Calculated properties

Calculations on alpha-zirconium oxide phosphate with r2SCAN meta-GGA yield a hole effective mass along the b axis of 1.9 m0, an effective mass of holes at 13° to the a-axis of 8.7 m0 and a hole effective mass at 13 degrees from the direction perpendicular to the ab plane of 22 m0.

Calculations on Ca<sub>4</sub>MgZn<sub>3</sub> (space group R-3m, #166) with r2SCAN meta-GGA yield a Ca-3d N(E<sub>F</sub>) per eV per Ca atom of 0.72 and a Zn-3d N(E<sub>F</sub>) per eV per Zn atom of 0.005.

Calculations on HfPtSb (space group Pnma, #62) with r2SCAN meta-GGA yield a N(E<sub>F</sub>) including spin-orbit coupling of 0.41 per eV per atom.

Calculations on Sr<sub>2</sub>Ir<sub>3</sub>Ge (space group R-3m, #166) with r2SCAN meta-GGA yield a resistivity × MFP, worst axis of 16.7 ×10⁻¹⁶ Ω m².

Calculations on La<sub>2</sub>Pd<sub>4</sub>ZnSb<sub>3</sub> (space group P-4m2, #115) with r2SCAN meta-GGA yield a density of states at the Fermi energy of 0.44 per eV per atom.

With r2SCAN meta-GGA, we obtain for monoclinic Ag5CeBa2S6 (space group C2/m) an E(VB) − E(VB−1) in the spin channel of the valence-band maximum of 0.91 eV and a magnitude of the VBM offset between spin channels of 0.94 eV.

Calculations on Fe6Ga2B (space group P-62m) with r2SCAN meta-GGA (remark: metallic, and in good metals electrons carry most of the heat) yield a Wiedemann–Franz estimate of the electron thermal conductivity in PBEsol at 300 K of 35 W m⁻¹ K⁻¹, a Pugh's ratio B/G of 2.05, a longitudinal elastic wave velocity (v<sub>l</sub>) of 5.86 km/s, a transverse elastic wave velocity v<sub>t</sub> of 3.19 km/s, an average speed of sound of 3.55 km/s, a characteristic Debye temperature Θ of 467 K and a minimum lattice thermal conductivity of 1.3 W m⁻¹ K⁻¹.

With r2SCAN meta-GGA, we obtain for Sc<sub>6</sub>TiRh<sub>5</sub> (space group Cmmm, #65) a number of electrons in occupied 3d states per Sc atom of 1.8, a centroid of the occupied Sc 3d PDOS (E<sub>F</sub> = 0) of -2.16 eV, a number of electrons in occupied 3d states per Ti atom of 3.0, a centroid of the occupied Ti 3d PDOS (E<sub>F</sub> = 0) of -0.96 eV, a number of electrons in occupied 4d states per Rh atom of 8.4 and a centroid of the occupied Rh 4d PDOS (E<sub>F</sub> = 0) of -2.70 eV.